Calculated properties

r²SCAN predicts that Nb10Ga6C in P-31m has a bare Drude plasma energy of 2.97 eV, a minimum Drude plasma frequency over polarization directions of 2.04 eV, a lowest plasmon frequency of 19.47 eV, a solar energy absorption of an opaque layer of 44 %, a luminous transmittance of a 10 nm thick film of 19 % and a width of the hyperbolic frequency range of 0.00 eV.
r²SCAN predicts that C2 Co1 Tm1 in Amm2 has a bare Drude plasma energy of 2.41 eV, a minimum Drude plasma frequency over polarization directions of 2.05 eV, a lowest plasmon frequency of 18.08 eV, a solar energy absorption of an opaque layer of 56 %, a luminous transmittance of a 10 nm thick film of 38 % and a width of the hyperbolic frequency range of 0.57 eV.
r²SCAN+rVV10 predicts that tetragonal As$_3$O$_2$Sr$_6$ in I4/mmm has a bare Drude plasma energy of 1.57 eV, a minimum Drude plasma frequency over polarization directions of 0.71 eV, a lowest plasmon frequency of 1.05 eV, a transparency window width above the plasmon energy of 1.39 eV, a solar energy absorption of an opaque layer of 77 % and a luminous transmittance of a 10 nm thick film of 88 %.
r²SCAN predicts that tetragonal AgCuSc$_2$ in P4/mmm has a bare Drude plasma energy of 5.33 eV, a lowest plasmon frequency of 11.89 eV, a plasmonic quality factor −ε$_1$/ε$_2$ at 633 nm of 0.37, a solar energy absorption of an opaque layer of 41 %, a luminous transmittance of a 10 nm thick film of 54 % and a width of the hyperbolic frequency range of 0.00 eV.
r²SCAN predicts that trigonal Cu$_2$Ga$_2$LaSc in P$\bar{3}$m1 has a bare Drude plasma energy of 3.61 eV, a minimum Drude plasma frequency over polarization directions of 3.27 eV, a lowest plasmon frequency of 13.21 eV, a plasmonic quality factor −ε$_1$/ε$_2$ at 633 nm of 0.02, a solar energy absorption of an opaque layer of 46 % and a luminous transmittance of a 10 nm thick film of 34 %.
r²SCAN predicts that tetragonal BaPd$_2$Sc in P4/mmm has a bare Drude plasma energy of 4.36 eV, a minimum Drude plasma frequency over polarization directions of 3.48 eV, a lowest plasmon frequency of 9.34 eV, a plasmonic quality factor −ε$_1$/ε$_2$ at 633 nm of 0.46, a solar energy absorption of an opaque layer of 44 % and a luminous transmittance of a 10 nm thick film of 36 %.
r²SCAN predicts that tetragonal CoInMn$_2$N in P4/mmm has a bare Drude plasma energy of 2.02 eV, a lowest plasmon frequency of 14.67 eV, a solar energy absorption of an opaque layer of 49 %, a luminous transmittance of a 10 nm thick film of 29 % and an interband ε$_2$ averaged over 800–2500 nm of 31.
r²SCAN predicts that orthorhombic Pd$_2$PtTi$_2$ in Cmcm has a bare Drude plasma energy of 2.96 eV, a minimum Drude plasma frequency over polarization directions of 2.37 eV, a lowest plasmon frequency of 11.54 eV, a solar energy absorption of an opaque layer of 47 %, a luminous transmittance of a 10 nm thick film of 20 % and a width of the hyperbolic frequency range of 0.00 eV.
r²SCAN predicts that monoclinic Ni$_2$PtZn$_2$ in C2/m has a bare Drude plasma energy of 4.90 eV, a minimum Drude plasma frequency over polarization directions of 4.70 eV, a lowest plasmon frequency of 15.63 eV, a plasmonic quality factor −ε$_1$/ε$_2$ at 633 nm of 0.37, a solar energy absorption of an opaque layer of 36 % and a luminous transmittance of a 10 nm thick film of 26 %.
r²SCAN gives orthorhombic Ag$_3$Au$_2$Sr$_8$ in Cmmm a bare Drude plasma energy of 2.64 eV, a minimum Drude plasma frequency over polarization directions of 2.18 eV, a lowest plasmon frequency of 6.93 eV, a plasmonic quality factor −ε$_1$/ε$_2$ at 633 nm of 1.4, a solar energy absorption of an opaque layer of 37 % and a luminous transmittance of a 10 nm thick film of 57 %.
r²SCAN gives orthorhombic Al$_3$IrSr in Imma a bare Drude plasma energy of 1.96 eV, a minimum Drude plasma frequency over polarization directions of 1.72 eV, a lowest plasmon frequency of 13.49 eV, a solar energy absorption of an opaque layer of 54 %, a luminous transmittance of a 10 nm thick film of 26 % and a width of the hyperbolic frequency range of 0.00 eV.
r²SCAN gives Sr3Ni2In3 in Cmcm a bare Drude plasma energy of 2.96 eV, a minimum Drude plasma frequency over polarization directions of 1.41 eV, a lowest plasmon frequency of 10.65 eV, a plasmonic quality factor −ε$_1$/ε$_2$ at 633 nm of 0.36, a solar energy absorption of an opaque layer of 39 % and a luminous transmittance of a 10 nm thick film of 36 %.
r²SCAN predicts that tetragonal CaFeGe$_2$Ru in I$\bar{4}$m2 has a bare Drude plasma energy of 3.51 eV, a minimum Drude plasma frequency over polarization directions of 3.41 eV, a lowest plasmon frequency of 16.34 eV, a solar energy absorption of an opaque layer of 50 %, a luminous transmittance of a 10 nm thick film of 27 % and a width of the hyperbolic frequency range of 0.00 eV.
r²SCAN gives Zr6Rh5Pt in Immm a bare Drude plasma energy of 4.56 eV, a minimum Drude plasma frequency over polarization directions of 3.97 eV, a lowest plasmon frequency of 11.62 eV, a plasmonic quality factor −ε$_1$/ε$_2$ at 633 nm of 0.45, a solar energy absorption of an opaque layer of 38 % and a luminous transmittance of a 10 nm thick film of 42 %.
r²SCAN gives monoclinic AuNb$_3$Sn in P2$_1$/m a bare Drude plasma energy of 2.56 eV, a minimum Drude plasma frequency over polarization directions of 2.21 eV, a lowest plasmon frequency of 16.22 eV, a solar energy absorption of an opaque layer of 41 %, a luminous transmittance of a 10 nm thick film of 18 % and a width of the hyperbolic frequency range of 0.00 eV.
r²SCAN gives orthorhombic CNiTi$_3$ in Cmcm a bare Drude plasma energy of 2.69 eV, a minimum Drude plasma frequency over polarization directions of 1.73 eV, a lowest plasmon frequency of 15.42 eV, a plasmonic quality factor −ε$_1$/ε$_2$ at 633 nm of 0.15, a solar energy absorption of an opaque layer of 44 % and a luminous transmittance of a 10 nm thick film of 31 %.